Task: estimate the PBEsol on rescaled r2SCAN geometries (VASP) result for Ni on Al's site at the intrinsic stacking fault on (111) in Al in Fm-3m, No. 225 (remark: not checked against measurements).
Answer: E_seg at the site nearest the fault plane, negative for binding 0.073 eV and minimum segregation energy among sites near the fault, negative if attractive -0.044 eV

Task: estimate the transition-state theory on optB88-vdW//r2SCAN+rVV10 result for the reaction Ru(tmm)(CO)3 → Ru(tmm)(CO)2* + CO* (Ru(tmm)(CO)3 = tricarbonyl(trimethylenemethane)ruthenium) at a full inhibitor layer of N,N-dimethylaniline (bound by PhNMe2 → C8H10N* + ½ H2; 1.9 per nm²) on bare Ru(0001) surface (A = 1.57 nm², P = 10 Pa) (remark: not checked against measurements; from a constrained structure, not a true saddle; the inhibitors move aside, over an unknown barrier; the top may be a constrained point on the way into the layer; with estimated vibrations).
Answer: activation energy of the reaction from the adsorbed state, from the local Arrhenius slope at 250 °C 1.36 eV, log k (base 10, k in s⁻¹) for the surface reaction from the adsorbed state at 250 °C -0.6, lg(k_rev/s⁻¹), T = 250 °C -4.1 and log10 of the reaction probability per impingement at T = 250 °C -12.8

Task: estimate the ωB97M-V/C-PCM//B3LYP-D4 result for the aqueous Si–Sn oxidation reaction between H2O2 and the SiH3–SnH3 molecular cluster model of SiGeSn (3 extra explicit H2O, [etchant] = 1 M, multistep oxidation pathway) (remark: this method missed its lab check).
Answer: Gibbs free energy barrier at 25 °C (largest rise from the reactants or any preceding minimum) 121.7 kJ/mol and log10(k_Eyring/s⁻¹) per bond at 25 °C with 1 mol/L etchant -8.5

Q: What does RPBE on rescaled r2SCAN geometries give for an additional H atom in a-TiSi (single-cell value, strongest binding site, Ti neighbor distances 1.84/1.90/1.94/1.96 Å, w/o ZPE) (remark: not checked against measurements; a learned potential made the glass)?
A: The solution energy Es per dissolved atom at the energetically preferred site, from H2 gas is -0.34 eV.

Task: estimate the rev-vdW-DF2 result for PO adsorbed on CsCl-type RuSi(110) with Ru/Si termination.
Answer: smallest bond length between O of the adsorbate and Si of the surface 1.71 Å, smallest bond length between P of the adsorbate and Ru of the surface 2.33 Å, smallest bond length between P of the adsorbate and Si of the surface 2.50 Å and O–P bond length in the adsorbate 1.68 Å

Task: estimate the rev-vdW-DF2 result for the reaction CH3CCHC(CH2)O* → CH3CCHCCH2* + O* on Ni/Si-terminated NiSi(111) (remark: this method missed its lab check).
Answer: activation energy (Ea) relative to the adsorbed reactant state 1.13 eV

Q: What does rev-vdW-DF2 give for Nb2Cl10(cr) (C2/m phase, molecular solid, 3 formula units in each primitive cell)?
A: The d_avg(Nb–Cl) is 2.385 Å, the shortest Cl···Cl contact between neighboring molecules is 3.55 Å and the shortest intermolecular d(Nb···Cl) is 4.27 Å.

Task: estimate the r2SCAN+rVV10 result for the reaction H2(g) + Cl* → H* + HCl(g) (exchange with a surface group; the molecule's H atom bonds to the surface group's Cl atom, and the rest of the molecule stays on the surface) at a surface Ga atom at the trench's edge on otherwise clean GaAs(001)-β2(2×4) surface (H* on an As next to the site, 2.55 nm² cell) (remark: not checked against measurements).
Answer: surface reaction barrier from the adsorbed reactant, E_act 1.50 eV, energy of the transition state above the separated reactants 1.39 eV, reverse reaction barrier relative to the adsorbed product state 0.83 eV and overall activation energy, largest rise from any state to a later one, with desorption included 1.50 eV

Task: estimate the DFT-r2SCAN result for the C–F complex (C_Al–F_O) in α-Al2O3 in R-3c, No. 167 (charge +2, C1 symmetry, local vibrational mode: the 2nd highest of 3) (remark: its lab check passed, but had no case like this).
Answer: ω_harm 1386 cm⁻¹ and harmonic wavenumber ν̃ with the defect's carbon-12 atom replaced by carbon-13 1345 cm⁻¹

Task: estimate the ωB97X-D3(BJ) result for gaseous VCl3(SH)⁻ (triplet, anion of: trichloro(sulfanyl)vanadium).
Answer: zero-point vibrational energy 0.343 eV, lowest harmonic vibrational wavenumber 62 cm⁻¹ and highest vibrational frequency in the harmonic approximation 2729 cm⁻¹

Q: What does DFT-r2SCAN give for the Σ3 (111)[1-10] symmetric tilt grain boundary in CsCl-type IrAl (pulled along its normal at 0 K with the lateral lattice held, 32-site bicrystal 4.2 Å across at its narrowest with boundaries 14 Å apart, 450 eV cutoff) (remark: not checked against measurements; usually a few % past an instability)?
A: The highest normal stress reached in ideal tensile deformation is 29.2 GPa.

Q: What does DFT-PBEsol give for the band of the antisymmetric C-H stretch of CH3 bonded to N (the higher in wavenumber of 2 such; one mode per cell) at the reacting site after the step O-Hf(C5H5)(NMe2)2* → O-HfH(C5H5)(NMe2)* + MeN=CH2 (earlier: HfCp(NMe2)3 binds at O-H and loses NMe2 as HNMe2) on α-cristobalite SiO2(101) surface with 4.9 single silanol groups per nm² (supercell cross-section 1.6 nm²) (remark: not checked against measurements; the product may have lower forms)?
A: The IR band intensity per simulation cell (electric field along the surface normal) is 6.8 km/mol.

Task: estimate the transition-state theory on r2SCAN+rVV10 result for the reaction [C4H10N]* + MoCl5 → Cl* + [C4H10N]MoCl4* at a full inhibitor layer of butylamine (bound by BuNH2 → C4H10N* + ½ H2; 6.1 per nm²), less one molecule per cell, on bare W(110) surface (A = 1.48 nm², P = 10 Pa) (remark: not checked against measurements; from a constrained structure, not a true saddle; the adsorbed precursor is ionized, so this holds only at about one per cell; the rate leaves out the wait in a deeper state, so may be far too fast; the top may be a constrained point on the way into the layer; with estimated vibrations).
Answer: log10(net TOF / s⁻¹) at 250 °C, without competing reactions 4.1, log10(net TOF / s⁻¹) at 400 °C, without competing reactions 4.1 and log10(net TOF / s⁻¹) at 550 °C, without competing reactions 4.0

Task: estimate the LAK result for S-phase Al2CuMg (DFT-r2SCAN optimised structure, a0 < c0 < b0).
Answer: Sharvin conductance per unit area through the (111) plane 0.652 ×10¹⁵ S/m²

Task: estimate the optB88-vdW//rev-vdW-DF2 result for RhCl(PF3)2* → RhCl(PF3)* + PF3* on C2H5-precovered Rh(111) (5.1 C2H5/nm²) (cell cross-section 1.57 nm^2) (remark: the same calculation in rev-vdW-DF2 missed its lab check on clean surfaces' barriers).
Answer: activation energy (Ea) relative to the adsorbed reactant state 0.24 eV, transition-state energy referenced to the vapour-phase reactant -1.70 eV and ΔETS relative to the clean surface (gas-phase reference for both) 1.57 eV

Q: What does r2SCAN+rVV10 give for a freestanding (100)-oriented HfO2 thin film 6 cation layers thick, cut from the ferroelectric orthorhombic Pca2_1 phase (bulk P along [001], 1 surface oxygen per face per 25 Å² cell replaced, each by 2 chlorine atoms) (remark: not checked against measurements)?
A: The vertical distance from cation layer 1 to cation layer 2, counted from the surface and averaged over the upper and lower faces is 2.482 Å, the vertical distance from cation layer 2 to cation layer 3, counted from the surface and averaged over the upper and lower faces is 2.595 Å and the vertical distance from cation layer 3 to cation layer 4, counted from the surface and averaged over the upper and lower faces is 2.606 Å.